Computed values

According to r2SCAN+rVV10, NaMn₂SbTe (space group I4₁md, no. 109) has a heat of formation of -0.53 eV/atom. According to r2SCAN+U, Cs2CaCeI6 (space group Fm-3m) has a heat of formation of -1.71 eV/atom. At the r2SCAN+U+rVV10 level, Pb2MnVO6 (space group Cm) shows a heat of formation of -1.85 eV/atom. According to r2SCAN meta-GGA, rock-salt SiC (space group Fm-3m) has a heat of formation of 0.53 eV/atom. Experimentally, SiC (β, cubic, F-43m) has a formation enthalpy of -65.3 kJ/mol (298 K). According to DFT (PBE), RbTaO3 (space group Pm-3m) has a heat of formation of -2.56 eV/atom. At the r2SCAN meta-GGA level, YFe₂H₆ (space group P4/nmm, no. 129) shows a heat of formation of -0.17 eV/atom. At the r2SCAN meta-GGA level, TmPd2In (space group Fm-3m) shows a heat of formation of -0.91 eV/atom. At the vdW-DF-cx level, Mg₂TeBr₂ (space group R3̄m, no. 166) shows a heat of formation of -1.24 eV/atom. At the r2SCAN+rVV10 level, CeOBr (space group P63/mmc) shows a heat of formation of -3.02 eV/atom. At the DFT (PBE) level, CdTe (space group P3̄m1, no. 164) shows a heat of formation of -0.38 eV/atom. In the lab, CdTe (F-43m) shows a formation enthalpy of -24 kcal/mol (300 K). According to r2SCAN+U, KLiNi2O4 (space group P21/c) has a heat of formation of -1.34 eV/atom. According to r2SCAN+rVV10, CuGaI₄ (space group I4̄2m, no. 121) has a heat of formation of -0.45 eV/atom. According to r2SCAN meta-GGA, Si₂O₃F₂ (space group I2₁3, no. 199) has a heat of formation of -3.14 eV/atom. According to DFT (PBE), Sc3Pt5 (space group P4/mmm) has a heat of formation of -1.06 eV/atom. According to r2SCAN meta-GGA, EuGa₂ (space group P6/mmm, no. 191) has a heat of formation of -0.64 eV/atom. According to r2SCAN+U, NiMnO₃ (space group Cmmm, no. 65) has a heat of formation of -1.52 eV/atom.